- Ta5Mn [Cmmm], -4.5% biaxial strain in the (001) plane: DFT-r2SCAN electronic density of states near the Fermi level (within about 0.2 eV) 0.935 states/eV per atom, E(ε) − E(0) 70.08 meV atom⁻¹, average in-plane stress (σxx + σyy)/2 (tensile > 0) -15.54 GPa